First-principles data

According to PET-OMat-S (machine-learned potential), PtGeSeTe (space group P4/mmm) has a G_VRH of 32.32 GPa, a VRH Young's modulus of 85.91 GPa, a c11 of 137.9 GPa, a c12 of 106.4 GPa, a c13 of 22.67 GPa and a c33 of 178.3 GPa.
According to GGA-PBE, In3P2As (space group Imm2) (remark: doubtful) has a G_VRH of 28.48 GPa, a VRH Young's modulus of 72.63 GPa, a Poisson's ratio (Hill) of 0.275, a Vickers hardness predicted by an empirical model of 4.300 GPa, a longitudinal wave velocity of the polycrystalline aggregate of 4.369 km/s and a polycrystalline shear wave velocity of 2.433 km/s.
According to MACE-MPA-0 (machine-learned potential), YAl3O6 (space group R3) has a G_VRH of 97.00 GPa, a VRH Young's modulus of 247.6 GPa, a c11 of 359.4 GPa, a c12 of 151.3 GPa, a c13 of 91.16 GPa and a c33 of 294.0 GPa.
According to SevenNet-l3i5 (machine-learned potential), cubic perovskite MgTiO3 has a G_VRH of 82.87 GPa, a VRH Young's modulus of 216.2 GPa, a c11 of 341.2 GPa, a c12 of 106.2 GPa, a c44 of 65.39 GPa and a Poisson's ratio (Hill) of 0.305.